tetragonal LaBiCu₂O₂S₂ (space group P4mm) by r2SCAN shifted to the HSE06 gap -> calculated onset above band gap 0.04 eV, onset of direct absorption at 10 per μm 2.78 eV, direct absorption at 589 nm 3.6 per μm, efficiency of an ideal solar cell 0.5 μm thick by direct absorption 30.2 %
orthorhombic Rb₂BaCdP₂ (space group Pmc2₁) by r2SCAN+rVV10 shifted to the HSE06 gap -> calculated onset above band gap 0.36 eV, onset of direct absorption at 10 per μm 2.11 eV, direct absorption at 589 nm 9.8 per μm, efficiency of an ideal solar cell 0.5 μm thick by direct absorption 18.6 %
monoclinic NdDy₃S₆ (space group P2₁/m) by r2SCAN shifted to the HSE06 gap (remark: 4f levels left out) -> calculated onset above band gap 0.64 eV, onset of direct absorption at 10 per μm 3.76 eV, direct absorption at 589 nm 0.043 per μm, efficiency of an ideal solar cell 0.5 μm thick by direct absorption 10.3 %
hexagonal YZn₃N₃ (space group P6₃/mmc) by r2SCAN shifted to the HSE06 gap -> calculated onset above band gap 0.03 eV, onset of direct absorption at 10 per μm 3.25 eV, direct absorption at 589 nm 2.8 per μm, efficiency of an ideal solar cell 0.5 μm thick by direct absorption 24.2 %